[phonons alone in r²SCAN, at 300 K] KCu2S2 (I4/mmm, no. 139): electronic mean free path ℓ at T = 300 K calculated with r²SCAN = 4.6 nm
[phonons alone in r²SCAN, at 300 K] ZrNiSi3 (Cmmm, no. 65): electronic mean free path ℓ at T = 300 K calculated with r²SCAN = 8.9 nm